r²SCAN with HSE06 band edges predicts that the Gd3Si5/aluminum antimonide (110) contact (remark: this method failed a lab check: a barrier's change between two contacts on one III–V crystal; this method failed a lab check: a barrier's change between two nitrides or other such compounds on Si or Ge; 4f levels left out) has an electron barrier of 0.817 eV and a hole barrier of 0.754 eV. a dielectric-dependent hybrid with spin–orbit coupling predicts that YInO3/NaNb0.25Sb0.75O3 on SrTiO3(001) has a hole barrier from the first layer into the second of 1.10 eV, a calculated first layer's gap of 4.90 eV and a calculated second layer's gap of 4.30 eV. r²SCAN+rVV10 gives molybdenum disilicide (001) [I4/mmm] on Ti3Se4(11-20) [P6_3/m] a work of separation of 1.11 J/m², a shortest distance across of 2.27 Å and a contact potential of 0.143 eV. r²SCAN+rVV10 predicts that silicon diselenide (010) [Ibam] on titanium cobalt antimonide (100) [F-43m] has a work of separation of 1.72 J/m², a shortest distance across of 2.15 Å and an interface dipole of 0.463 eV. r²SCAN+rVV10 predicts that Fd-3m YIr2(110) on P-4m2 InGaSb2(100) [zincblende (110)] (remark: this method failed a lab check: work of separation) has a work of separation of 2.61 J/m². r²SCAN+rVV10 predicts that ruthenium ditelluride (100) [Pa-3] on barium selenide (100) [Fm-3m] has a work of separation of 0.472 J/m², a shortest distance across of 3.43 Å and an interface dipole of 0.899 eV. r²SCAN+rVV10 with HSE06 band edges gives 1L-magnesium iodide/1L-SiH (remark: this method failed a lab check: barrier for holes) a hole barrier from the lower sheet into the upper of 1.19 eV. r²SCAN+rVV10 gives niobium(100) [Im-3m] on ferric oxide (01-12) [R-3c] a shortest distance across of 2.04 Å and an interface dipole of -0.861 eV. r²SCAN+rVV10 gives R-3 MgPSe3(0001) on Fd-3m Si(111) a shortest distance across of 2.35 Å. r²SCAN+rVV10 with HSE06 band edges gives Im-3m Nb(100) on P-1 HfZrO4(001) [baddeleyite (001)] (remark: this method failed a lab check: a barrier's change between two metals on one substrate) an electron barrier of 0.956 eV and a hole barrier of 4.41 eV. r²SCAN+rVV10 predicts that nickel monoboride (110) [Cmcm] on LaCuO2(01-12) [R-3m] has a shortest distance across of 1.93 Å and an interface dipole of 1.42 eV. r²SCAN+rVV10 predicts that Cu3GeTe4 (space group I-42m, no. 121) has a formation energy of -0.1 eV/atom. r²SCAN+rVV10 with HSE06 band edges gives 1L-MoxW1−xTe2 (x = 0.5)/1L-In2Se3-tet an electron barrier from the lower sheet into the upper of 0.326 eV. r²SCAN+rVV10 gives yttrium dodecaboride (100) [Fm-3m] on thallium tetrafluoroaluminate (001) [P4/mmm] a shortest distance across of 2.83 Å and an interface dipole of 0.561 eV. r²SCAN+rVV10 predicts that bilayer ScAgP2Se6 has a normal stiffness of 42.2 GPa/nm, a shear stiffness of 15.8 GPa/nm and a gap between the layers' outermost nuclei of 3.22 Å. r²SCAN+rVV10 predicts that gallium nitride (10-10) [P6_3mc] on calcium molybdate (101) [I4_1/a] has a work of separation of 1.00 J/m², a shortest distance across of 1.94 Å and an interface dipole of 1.62 eV. r²SCAN+rVV10 gives boron subarsenide (10-11) [R-3m] on calcium telluride (100) [Fm-3m] a work of separation of 0.759 J/m², a shortest distance across of 2.28 Å and an interface dipole of 2.70 eV. r²SCAN+rVV10 predicts that zinc antimonate (100) [P4_2/mnm] on boron phosphide (110) [F-43m] has a work of separation of 3.83 J/m², a shortest distance across of 1.44 Å and an interface dipole of 0.538 eV. r²SCAN+rVV10 with HSE06 band edges predicts that germanium telluride (11-20) [R3m] grown on barium zirconate (110) [Pm-3m] has a valence offset (film less substrate) of 3.79 eV and a conduction offset (film less substrate) of -0.179 eV. r²SCAN+rVV10 predicts that the cobalt(0001)/tin dioxide (110) interface (remark: this method failed a lab check: a work of adhesion's change between two substrates) has a work of separation of 1.87 J/m², a work of adhesion (at most twice the metal's surface energy) of 1.87 J/m² and a contact angle of 105 degrees. r²SCAN+rVV10 gives holmium(10-10) [P6_3/mmc] on rubidium auride oxide (100) [Pm-3m] a shortest distance across of 2.08 Å and an interface dipole of 1.85 eV. r²SCAN+rVV10 predicts that CoPt(101) [P4/mmm] on Rb2PtC2(11-20) [P-3m1], coincidence cell 2 (remark: this method failed a lab check: work of separation) has a work of separation of 1.17 J/m². HSE06 with spin–orbit coupling gives the interface of InxGa1−xSb (x = 0.4375) with InxAl1−xSb (x = 0.125) (substrate: InAs(001)) an electron barrier from the first layer into the second of 0.518 eV, a hole barrier from the first layer into the second of 0.464 eV, a calculated first layer's gap of 0.333 eV and a calculated second layer's gap of 1.32 eV. r²SCAN+rVV10 predicts that MgAl2C2(0001) [P-3m1] on zinc oxide (0001)B [P6_3mc], coincidence cell 3 has a work of separation of 2.90 J/m², a shortest distance across of 1.81 Å and an interface dipole of -1.77 eV.